Within DFT-PBE, Zn<sub>2</sub>SSe [P3m1] (uniaxial strain ε = +1.5% along [11-20]) is found to have an energy difference ΔE with respect to the unstrained lattice of 1.104 meV atom⁻¹ and an axial stress under uniaxial loading (tensile positive) of 1.143 GPa.